Calculated properties

Ga2NAs (P3m1) was studied in DFT-PBEsol, where its formation energy equals -0.11 eV atom⁻¹.
Pb2HfSi3N8 (C2) was studied in PET-MAD-S 1.6 (machine-learned potential), where its formation energy equals -0.48 eV atom⁻¹.
Within SevenNet-0+D3(BJ) (machine-learned potential), a sheet of MgZnCl4 (C2/m) (1 layer) is found to have a formation energy of -1.61 eV atom⁻¹.
SrAg2O2 (I41/amd) was studied in DFT-PBE (remark: doubtful: it includes the strain energy of another functional's geometry), where its formation energy equals -1.11 eV atom⁻¹.
Ga4Tl3RbSe4Te4 (C222) was studied in rSCAN (remark: doubtful: it includes the strain energy of another functional's geometry), where its formation energy equals -0.64 eV atom⁻¹.
Within DFT (LDA), VMnSi2 (P21) (remark: doubtful: it includes the strain energy of another functional's geometry) is found to have a formation energy of -0.49 eV atom⁻¹.
SmOCl (P4/nmm) was studied in DFT-PBEsol, where its formation energy equals -2.87 eV atom⁻¹. In experiments on it, the formation enthalpy is -992 kJ/mol (298 K).
Within DFT-r2SCAN, Sn6W2Mo (C222) is found to have a formation energy of 0.45 eV atom⁻¹.
WMoO6 (Pm) was studied in DFT-PBE (remark: doubtful: it includes the strain energy of another functional's geometry), where its formation energy equals -1.99 eV atom⁻¹.
Within DFT (LDA), Hf4SeS7 (P3m1) (remark: doubtful: it includes the strain energy of another functional's geometry) is found to have a formation energy of -1.73 eV atom⁻¹.
Within DFT-PBE, CdZn2O3 (R3) is found to have a formation energy of -1.26 eV atom⁻¹.
TiZrHfSiO8 (Imm2) was studied in DFT-PBE (remark: doubtful: it includes the strain energy of another functional's geometry), where its formation energy equals -3.00 eV atom⁻¹.
Within SevenNet-0 (machine-learned potential), VTaC2 (P4/mmm) is found to have a formation energy of -0.49 eV atom⁻¹.
Within MACE-MPA-0 (machine-learned potential), GaScAl2O6 (P21/c) is found to have a formation energy of -2.82 eV atom⁻¹.
Within DFT-r2SCAN, Zr2Hf3C5 (R-3m) (remark: doubtful: it includes the strain energy of another functional's geometry) is found to have a formation energy of -1.13 eV atom⁻¹.
Within PET-OMat-S (machine-learned potential), NiPt2Fe (Pmmm) is found to have a formation energy of -0.20 eV atom⁻¹.
zeta-Nb4C3 was studied in PET-OMat-S (machine-learned potential), where its formation energy equals -0.52 eV atom⁻¹.
A nanosheet of Mo3Se2S4 (P1) (thickness 1 layer) was studied in PBE+D3(BJ), where its formation energy equals -0.80 eV atom⁻¹.
SnCu3 (P63/mmc) was studied in PBE+D3 (remark: doubtful: it includes the strain energy of another functional's geometry), where its formation energy equals 0.04 eV atom⁻¹. In experiments on SnCu3 (ε), the formation enthalpy is -33 kJ/mol (298 K).
Within DFT-PBEsol, CuCoSi4 (R-3m) is found to have a formation energy of -0.24 eV atom⁻¹.
Within SevenNet-0 (machine-learned potential), titanium(II) sulfide (P-6m2) is found to have a formation energy of -1.43 eV atom⁻¹. When TiS (P63/mmc) is measured, the formation enthalpy is -63.4 kcal/mol (298 K).
Within DFT-PBEsol, Li3Na5O4 (P-43m) is found to have a formation energy of -1.34 eV atom⁻¹.
Within PET-OMat-S (machine-learned potential), InAl3P4 (P-43m) is found to have a formation energy of -0.52 eV atom⁻¹.
Within DFT-PBE, InBP2 (R3m) is found to have a formation energy of 0.14 eV atom⁻¹.